Computed values

1. cubic ruthenium aluminide (RuAl) (#221), step along [011] on the Al-terminated (100) surface, unreconstructed, one layer high, from the vicinal (3 -1 1) surface with terraces 6.3 Å wide, third lowest-energy edge termination in PBEsol at midway chemical potentials, whose least coordinated atom is Al with 7 neighbours, with 1 fewer Al atom per period than the crystal and its terraces would have, for the Al atom with 12 neighbours within 3.09 Å: DFT-PBEsol atomic shift from the bulk-truncated position perpendicular to the vicinal plane (positive toward the vacuum) -0.04 Å, average relative bond-length change Δd/d_bulk -0.7 %
2. TaAl3 (I4/mmm), (001) surface, D022 structure, 17.0 Å slab, relaxed in the 1×1 cell, cut between atomic planes 2.12 Å apart, with Al outermost on one side and Ta and Al on the other, on the side cut with Ta and Al outermost, for the Al atom 2.36 Å below the outermost atom: DFT (r2SCAN) vertical shift from the bulk lattice site (positive towards the vacuum) 0.03 Å, displacement parallel to the surface from the ideal bulk site 0.00 Å, Bader effective charge Q 0.58 e, closest Al–Al separation 2.71 Å